formula & symmetry & functional & remark & mixing energy relative to Be5STe4 and Cd5STe4 in the Imm2 structure [meV atom⁻¹] \\
\hline
monoclinic Be3Cd2STe4 & Cm & SCAN & doubtful: it includes the strain energy of another functional's geometry & 59.09 \\